DFT results

## Co4Mn2Pt3 (C2/m, monoclinic), under biaxial strain of -1.2% in the (001) plane
DFT-r2SCAN results
remark: doubtful
volume: 13.3 Å^3/atom